## GeSiW(100) in I4mm, no. 107, 8.1 Å film
DFT (PBEsol) results
mean distance to the nearest neighbour: 2.577 Å
distance between the film's outermost nuclei: 6.681 Å
shortest distance between two atoms: 2.505 Å

## Sb2S3 (diantimony trisulfide) in Pnma, no. 62, two-dimensional crystal, 3 layers
PBE+D3(BJ) results
electron affinity: 4.16 eV

## AlGa2P2Sb(11-20) in P3m1, no. 156, 4.0 Å film
DFT (PBEsol) results
ionization energy: 5.40 eV

## SnCN2H5IBr2 in Pm, no. 6
DFT (LDA) results
remark: doubtful: the cell and its end members may not have kept one structure
energy of mixing from SnCN2H5I3 and SnCN2H5Br3 in the Amm2 structure: 8.437 meV/atom

## NiAl3 in C2/m, (010) surface, 6.9 Å film
DFT (PBE) results
work function: 4.17 eV

## vacancy-ordered double perovskite cesium hexaiodotellurate(IV)
PET-OMat-S (machine-learned potential) results
formation energy: -0.97 eV per atom

## LiAg2 in P-3m1, (0001) surface, 13.7 Å film
DFT (r2SCAN) results
density of states within about 0.2 eV of the Fermi level: 0.283 states/eV per atom

## NbWS2Se2 in P-6m2, neutral S vacancy, 24-atom cell, from the pure elements
MACE-MPA-0 (machine-learned potential) results
remark: doubtful: it includes the strain energy of another functional's geometry
formation energy: 3.02 eV

## Al2Ga2PSb3 in P-4m2, no. 115, neutral vacant antimony site (next to 2 Al and 2 Ga), 32-atom cell
DFT (PBEsol) results
mean outward shift of the defect site's first shell of neighbours: -0.315 Å
largest shift of a host atom: 0.531 Å

## AgCd2AlTe4 in Pmm2, neutral Al interstitial, 32-atom cell
DFT (PBEsol) results
density of states within about 0.4 eV of the Fermi level: 0.118 states/eV per atom

## AlCu(11-20) in R-3m, no. 166, 5.5 Å film
DFT (PBEsol) results
density of states within about 0.2 eV of the Fermi level: 0.440 states/eV per atom

## Si2CGe in R3m, (11-20) surface, 5.0 Å film
DFT (r2SCAN) results
calculated band gap: 0.00 eV

## ZrTiN2 in P-6m2
DFT (PBEsol) results
volume: 10.6 Å³ per atom

## LuGa3 in Pm-3m
DFT (LDA) results
mean Fermi velocity: 7.956 10⁵ m/s

## Ca2N (calcium subnitride) in R-3m, no. 166, (11-20) face, 5.4 Å film
PET-MAD-S 1.6 (machine-learned potential) results
surface energy: 0.97 J/m²

## GaF3 in R-3c, neutral Cu interstitial, 32-atom cell, F-rich
SevenNet-0 (machine-learned potential) results
formation energy: 2.65 eV